DFT results

[r2SCAN meta-GGA] In4PtRh (P4/mmm, No. 123), 1/1 SL: volume = 21.6 Å³ per atom